According to r2SCAN, CuF3 (R-3c) has an effective mass of conduction electrons within the a–b plane of 6.0 mₑ and a conduction-band effective mass along c of 2.5 mₑ.

According to r2SCAN, Sr3CaPd8 (R3m) has a real part of the relative permittivity at 633 nm of -3.7 and an ε″(633 nm) of 22.

At the r2SCAN level, Ca$_{2}$SnO$_{2}$S$_{2}$ (C2/m) shows a hole effective mass along the c axis of 0.71 mₑ, a b-axis hole mass m$_{h}$,b of 2.3 mₑ and a hole effective mass along a* of 23 mₑ.

At the r2SCAN+U level, BaMn$_{2}$V$_{2}$O$_{8}$ (R$\bar{3}$) shows a bulk modulus K of 72 GPa.

According to r2SCAN+U shifted to the HSE06 gap, V$_{9}$O$_{22}$ (P2$_{1}$) has a calculated absorption edge offset above E$_{g}$ of 0.02 eV, an E$_{onset}$ (direct absorption, α = 10/μm) of 2.68 eV, a direct-transition absorption coefficient α(589 nm) of 2.2 per μm and a maximum theoretical PV efficiency for a 0.5-micrometer-thick absorber (direct absorption only) of 20.1 %.

At the r2SCAN+rVV10 level, lithium aluminum iodide (I$\bar{4}$) shows a formation energy of -0.97 eV atom⁻¹.

According to r2SCAN, Pd5ZnIn4 (P4/mmm) has an unscreened intraband plasma energy of 7.22 eV, a lowest principal unscreened plasma frequency of 6.64 eV, a lowest plasmon energy ħω_pl of 11.80 eV, a quasi-static Q$_{LSPR}$ (−ε$_{1}$/ε$_{2}$) at 633 nm of 1.3, a fraction of incident sunlight absorbed by an opaque specimen of 28 % and a luminous transmittance of a 10 nm thick film of 54 %.

At the r2SCAN+rVV10 level, C$_{10}$H$_{12}$Cl$_{2}$CuO$_{6}$ (C2/c) shows an EFG V$_{zz}$ (Cu) of -20.4 ×10²¹ V/m², an asymmetry parameter of the electric field gradient at Cu of 0.20, a Cu quadrupolar coupling constant C$_{Q}$ (absolute value) of 109 MHz, a highest nuclear quadrupole resonance frequency of copper of 54.7 MHz, an EFG V$_{zz}$ (Cl) of 36.7 ×10²¹ V/m² and an asymmetry parameter of the electric field gradient at Cl of 0.12.

According to r2SCAN+rVV10, C$_{36}$H$_{34}$CoN$_{2}$O$_{6}$ (P$\bar{1}$) has a C 2p electron count per atom (filled states) of 2.7, a centre of gravity of the occupied C 2p states with respect to the top of the valence band of -5.86 eV, an O 2p electron count per atom (filled states) of 4.7 and a centre of gravity of the occupied O 2p states with respect to the top of the valence band of -4.62 eV.

At the r2SCAN+rVV10 level, Ag$_{3}$Sn$_{4}$Se$_{8}$ (C2/m) shows a density of states at the Fermi level of 0.33 per eV per atom.

According to r2SCAN+rVV10, VTe2 (C2/m) (remark: metallic, and in good metals electrons carry most of the heat) has a ratio of bulk modulus to shear modulus of 1.90, a longitudinal elastic wave velocity (v$_{l}$) of 3.07 km s⁻¹, a transverse speed of sound of 1.71 km s⁻¹, a mean acoustic wave velocity of 1.90 km s⁻¹, a T$_{Debye}$ of 192 K and a theoretical minimum κ$_{L}$ of 0.41 W/mK.

At the r2SCAN level, Ca$_{2}$Pd$_{4}$SnSb$_{3}$ (P$\bar{4}$m2) shows a reflectance trough wavelength of 470 nm and a R at the reflectance dip of 25 %.

According to r2SCAN+rVV10, Cs$_{6}$CdCl$_{8}$ (Fm$\bar{3}$m) has a V/N of 41.6 Å3/atom.

At the r2SCAN+U level, K$_{2}$AgPuCl$_{6}$ (P2$_{1}$/c) shows a V/N of 28.8 Å3/atom.

According to r2SCAN+U, AgCuCo$_{2}$F$_{8}$ (Cmmm) has an Ag 4d electron count per atom (filled states) of 9.5, an Ag 4d-band center vs. E$_{F}$ (occupied states) of -2.21 eV, a Cu 3d electron count per atom (filled states) of 9.0, a Cu 3d-band center vs. E$_{F}$ (occupied states) of -3.13 eV, a Co 3d electron count per atom (filled states) of 7.1 and a Co 3d-band center vs. E$_{F}$ (occupied states) of -2.73 eV.

At the r2SCAN+U shifted to the HSE06 gap level, Cr$_{2}$P$_{5}$O$_{16}$ (P2/c) shows a calculated absorption edge offset above E$_{g}$ of 0.00 eV, an E$_{onset}$ (direct absorption, α = 10/μm) of 0.75 eV, a direct-transition absorption coefficient α(589 nm) of 2.8 per μm and a maximum theoretical PV efficiency for a 0.5-micrometer-thick absorber (direct absorption only) of 15.4 %.